Calculated properties

compound & space group & case & method & remark & surface formation energy [J m-2] \\
\hline
Pb2SnSe3 & I4/mmm & (100) facet, 8.6 Å thick film & optB86b-vdW & doubtful: it includes the strain energy of another functional's geometry & 0.42 \\
TaNbC2 & R-3m & (11-20) facet, 9.5 Å thick film & DFT-PBE & - & 3.13 \\